Calculated properties

According to r2SCAN meta-GGA, Mn2RhPd (Fm-3m) has a volume per atom of 14.5 Å³ per atom. At the r2SCAN+rVV10 level, orthorhombic Ba$_2$SrSnN (Imma) (remark: the magnetic order is undecided) shows a magnetic moment of 0.17 Bohr magnetons per atom. According to r2SCAN meta-GGA, SrPd2GaAl (I4mm) has a ΔE$_f$ of -0.73 eV per atom. According to r2SCAN meta-GGA, TiP-type HfP has a volume per atom of 18.0 Å³ per atom. According to r2SCAN+rVV10, cubic Rb$_2$CuFeCl$_6$ (Fm$\bar{3}$m) has a volume per atom of 23.3 Å³ per atom. According to r2SCAN+rVV10, SiBS4 (P1) has a ΔE$_f$ of -0.54 eV per atom. At the HSE06 hybrid DFT level, hexagonal SiP$_2$O$_7$ (P6$_3$/m) shows a computed E$_g$ of 8.19 eV. According to r2SCAN fit to orders, Monte Carlo, rhombohedral MnCN$_2$ (R$\bar{3}$m) (transition: Néel) has a T_N from exchange constants fitted to spin-configuration energies of 94 K. According to r2SCAN+rVV10, hexagonal Li$_4$NbO$_2$F$_3$ (P6$_3$/mmc) has a mass density of 4.05 g/cm^3, a decomposition energy ΔE$_d$ (compound minus competing phases) of 5 meV per atom and an atomisation energy per atom of 5.14 eV per atom. According to r2SCAN+U, Al2VO4(PO4) (I-4) has a mass density of 2.11 g/cm^3 and a decomposition energy ΔE$_d$ (compound minus competing phases) of 26 meV per atom. According to r2SCAN meta-GGA, cubic Li$_2$EuGe (Fm$\bar{3}$m) has a ΔE$_f$ of -0.46 eV per atom. According to DFT (PBE), GeTa2O7 (C2) has a mass density of 6.97 g/cm^3, a decomposition energy ΔE$_d$ (compound minus competing phases) of 30 meV per atom and an atomisation energy per atom of 6.62 eV per atom.